First-principles data

1. ZnCdSbN3 (space group Cm): SevenNet-0+D3(BJ) (machine-learned potential) incompressibility 127 GPa
2. tetragonal ordered Hf$_{0.5}$Ti$_{2.5}$Ge$_{2}$ (space group P4/m): PET-OMat-S (machine-learned potential) incompressibility 126 GPa